amorphous SiO2 with 4.1 OH per nm², surface O atom (bonded to H and Si, and to Hf of the adsorbate; donating an H bond to O; 1.3 Å below the adsorbate-free surface's top heavy atom; one of 2 alike) beside intact adsorbed HfCl4, coverage 0.69 per nm² by HSE06 ΔSCF on r2SCAN+rVV10 geometries (remark: its lab check passed, but had no case like this; one small patch, and a learned potential made the glass; the surface is metastable, as it has a lower form) => O 1s core-level binding energy (CLBE, from the surface's pre-adsorption vacuum level, aligned to one measured peak) 539.12 eV, O 1s binding energy shift relative to the substrate peak 0.95 eV
[AlF6]³⁻ anion in water, octahedral structure, 2S + 1 = 1 by B3LYP-D4/C-PCM with no outer waters => zero-point energy 30.6 kJ/mol, symmetric Al–L stretch frequency (harmonic) 472 cm^-1, Al coordination number 6
the first intermediate in the aqueous cleavage of the Si-O bond of Si(OH)2F-OSiH3 (a cluster model of SiO2) by NH2OH (by its O), 3 further explicit waters, etchant at 1 mol/L, associative path; at this point: adduct by ωB97M-V/SMD//B3LYP-D4 => Si-O Wiberg bond order (bond to the leaving group) 0.65, IAO atomic charge at the Si centre 1.90 e, IAO partial charge of the leaving oxygen atom -1.03 e
SiCl4 adsorbed on bare InAs(110), coverage 0.64 per nm², intact by r2SCAN+rVV10 (remark: at best metastable, as a reacted form is lower in r2SCAN+rVV10) => energy cost of deforming the surface to its adsorbed geometry 0.01 eV, energy cost of distorting the adsorbate from its free geometry to its adsorbed geometry 0.01 eV, E_int between the deformed adsorbate and surface -0.51 eV, nonlocal dispersion component of E_ads -0.32 eV, ΔZPE_ads 0.01 eV, largest harmonic wavenumber of the adsorbed species 621 cm^-1
SiHF(ads) → SiF(ads) + H(ads) on Si-terminated tetragonal WSi2(112) by RPBE//rev-vdW-DF2 (remark: not checked against measurements; the surface itself rearranges) => energy change of the surface reaction, each species adsorbed on its own -0.16 eV
overlayer of atomic nitrogen on the Sc/Si-terminated (010) surface of ScSi (lattice parameters c < a < b), lateral cell area: 1.16 nm² by r2SCAN+rVV10//rev-vdW-DF2 (remark: not checked against measurements; the surface itself rearranges; lies above a mixture of thinner and denser layers in rev-vdW-DF2) => average formation energy per adsorbate at a coverage of 6.9 nm⁻², relative to gas-phase N2 -1.30 eV, average formation energy per adsorbate at a coverage of 8.6 nm⁻², relative to gas-phase N2 -1.40 eV
gas-phase reaction LaCl3(thf) → LaCl3 + THF, thf: tetrahydrofuran by PBE0-D3(BJ) => La-L bond length in the reactant (L = leaving ligand, bound through O) 2.452 angstrom, Wiberg-Mayer bond order to the leaving group (total) 0.38, relaxed force constant (1/compliance constant) of the scissile bond 80 N/m, atoms-in-molecules (AIM) charge on the leaving ligand in the reactant 0.07 e, bond snapping energy (electronic, unrelaxed fragments) 135 kJ/mol
gas-phase reaction InCl2(dmae) → InCl2 + dmae, dmae: 2-dimethylaminoethoxo by CCSD(T)//PBE0-D3(BJ) (remark: not checked against measurements) => DH_298 (bond dissociation enthalpy) 408.4 kJ/mol
bulk α-PbO2-type (Pbcn) SnO2 by r2SCAN+rVV10 (remark: not checked against measurements) => volume per cation 35.39 Å³, excess energy over the rutile-type (P42/mnm) bulk crystal 41.3 meV per cation
Al(CH3CH(CH2)CH3)3 on Al-terminated Al3Ti(110) by RPBE//rev-vdW-DF2 (remark: the same calculation in rev-vdW-DF2 missed its lab check) => adsorption energy E_ads (negative = bound) 0.59 eV, reaction energy of formation from solid aluminum, gaseous CH4 and gaseous H2 10.24 eV
amorphous ZrO2, one He atom, at one cell's lowest site, centred 2.2 Å from the nearest atom of the undisturbed glass, closest contact He to O 2.33 Å, at rest by r2SCAN+rVV10 (remark: a learned potential made the glass) => highest harmonic vibrational wavenumber of the guest in the rigid glass 470 cm^-1, harmonic wavenumber ν̃ of the 2nd highest guest mode in a rigid glass matrix 290 cm^-1, 3rd highest harmonic normal-mode frequency of the gas species with the glass network fixed 180 cm^-1
a-InGaZnO4 cooled at a rate of 3 × 10¹² K/s, O atom (bonded to 1 In, 2 Ga and 1 Zn; to 1 In, 1 Ga and 1 Zn without the defect; 3.46 Å from the defect) at an O vacancy (charge +2; the missing O was bonded to 1 In, 1 Ga and 2 Zn; nearest metals Zn at 1.8 Å, Zn at 1.8 Å, Ga at 2.7 Å, In at 3.0 Å and Zn at 3.0 Å) by r2SCAN meta-GGA (remark: such values missed their lab check; a learned potential made the glass; includes a lasting rearrangement of the glass) => ¹⁷O quadrupolar coupling constant C_Q -1.90 MHz, EFG tensor asymmetry 0.50